{"formula": "intermetallic TaNb₂MoCo₁₂", "sg": "I4mm, No. 107", "xc": "DFT (LDA)", "density of states within about 0.4 eV of the Fermi energy [states/eV per atom]": 1.049}
{"formula": "hafnium gold tin nitride (Hf₄AuSnN₂)", "sg": "P-6m2, No. 187", "case": "neutral Hf antisite on the Au site, 32-atom host supercell", "xc": "DFT-r2SCAN", "density of states within about 0.4 eV of the Fermi energy [states/eV per atom]": 0.411}